Simulation summary

Crystal, Symmetry, System, Method, Remark, Direction-averaged hole mass mh (harmonic mean) [m0]
TlO₃Br, "R3m, #160", -, PBEsol, -, 1.343
MgMn₂O₈, "P3̄m1, #164", "nanosheet, 2L", r²SCAN+D3(BJ), doubtful, 2.117